Calculated properties

Cu23Ag17 (P1) by r2SCAN meta-GGA -> shear modulus 30 GPa, Young's modulus 83 GPa
(111)-oriented La2TlN surface (Cmcm) by r2SCAN meta-GGA -> surface energy 0.82 J/m2
RbSnBr3 (Pnma) by rev-vdW-DF2 -> magnetic moment 0.00 μB/atom
(001)-oriented ZrTiPd surface (Amm2) by r2SCAN meta-GGA -> adsorption energy of F by r2SCAN -3.18 eV
Ba7Mg(O2)8 (Cm), no spin by PBE0 -> calculated band gap 5.09 eV
(010)-oriented ZrGeTe4 surface (Cmc21) by r2SCAN+rVV10 -> ionization potential 4.89 eV
Sc3RhZn2 (Cmmm), neutral zinc vacancy defect (Vac_Zn), Zn-rich by r2SCAN meta-GGA -> formation energy 1.50 eV
Ga2(SO4)(TeO3)(OH)2 (P21/m) by r2SCAN+D4 -> density 4.37 g/cm³, energy above competing phases -7 meV/atom
(001)-oriented Sr2GaTaO6 surface (I4/m) by r2SCAN+rVV10 (remark: from the mean of two faces 2.2 eV apart; about 1.9 eV more on a face of like energy) -> semilocal electron affinity 0.80 eV, semilocal ionisation energy 5.42 eV
Sc5Si3 (P63/mcm), no spin by r2SCAN meta-GGA -> density 3.27 g/cm³, cohesive energy 5.08 eV/atom, states at Fermi level 0.603 per eV per atom [lab value: Sc5Si3 (Mn5Si3 type, P63/mcm): density = 3.3 g/cm³]
Sr3RhSn3 (C2/m) by r2SCAN meta-GGA -> shear modulus 22 GPa, Young's modulus 57 GPa
Ti3RhN (Cmcm), interstitial He by r2SCAN meta-GGA (remark: in a cell of 20 atoms) -> binding energy of one added He atom -2.89 eV, volume that one added He atom takes up 4.7 Å³